Computed values

PBEsol0 gives Sc2CdO4 [R3m, #160] a calculated band gap E_g of 4.37 eV.